The (100) surface of Al$_{4}$ZnCu in I422, no. 97 (12.2 Å slab) was studied in PBE+D3(BJ) (remark: doubtful: it includes the strain energy of another functional's geometry), where its E$_{surf}$ equals 1.5 J/m^2.
The (001) surface of ferrite (elemental iron) (14.2 Å slab) was studied in MACE-MPA-0 (machine-learned potential), where its E$_{surf}$ equals 2.5 J/m^2. Measurements on Fe (Im-3m) find a mean surface energy of 1.95 J/m² (in ultra high vacuum or helium).
Within PET-OMat-S (machine-learned potential), the (010) surface of TiSi (titanium monosilicide) in Cmmm, no. 65 (6.3 Å slab) is found to have an E$_{surf}$ of 1.0 J/m^2.
Within SevenNet-l3i5 (machine-learned potential), the (11-20) surface of HfMoN2 in P-6m2 (7.4 Å film) is found to have an E$_{surf}$ of 1.6 J/m^2.
Within DFT (PBEsol), the (100) surface of β-tin-type InSb in I-4m2 (8.7 Å film) is found to have an E$_{surf}$ of 0.5 J/m^2.
The (110) surface of B2 MoW (13.3 Å slab) was studied in DFT (PBEsol), where its E$_{surf}$ equals 3.3 J/m^2.
The (001) surface of Bi$_{2}$Ca in Cmcm, no. 63 (11.3 Å slab) was studied in DFT (PBEsol), where its E$_{surf}$ equals 0.6 J/m^2.
The (001) surface of AlN in Fm-3m (8.1 Å film) was studied in rVV10, where its E$_{surf}$ equals 1.5 J/m^2.
Within DFT (PBEsol), the (001) surface of scheelite-type yttrium vanadate (5.6 Å slab) is found to have an E$_{surf}$ of 0.7 J/m^2.
Within PET-OMAD-S (machine-learned potential), the (11$\bar{2}$0) surface of BiNaTe$_{2}$ in R3m, no. 160 (5.2 Å slab) is found to have an E$_{surf}$ of 0.2 J/m^2.
Within SevenNet-0 (machine-learned potential), the (10$\bar{1}$1) surface of hexagonal close-packed elemental rhodium (6.2 Å slab) is found to have an E$_{surf}$ of 1.8 J/m^2.
Within MACE-MPA-0 (machine-learned potential), the (100) surface of Ni$_{3}$Fe$_{2}$ in C2/m, no. 12 (10.7 Å slab) is found to have an E$_{surf}$ of 2.6 J/m^2.